Simulation summary

| Crystal | Space group | System | Theory | Remark | Result |
|---|---|---|---|---|---|
| cubic ordered Cd0.5Zn0.5In2O4 | F-43m, cubic | - | optB88-vdW | - | average electron effective mass 0.15 m₀ |
| trigonal Hf5NbC4 | P-3m1, trigonal | - | GGA-PBE | doubtful: it includes the strain energy of another functional's geometry | formation energy from the elements -0.68 eV/atom |
| Au3Pd2Cu2Al2 | P3m1 | +0.75% uniaxial strain along [0001] | EAM (force field) | - | average volume per atom 15.6 Å3/atom |
| orthorhombic Na4LuCrO5 | Cmcm, orthorhombic | - | PBE+U | - | average volume per atom 13.9 Å3/atom |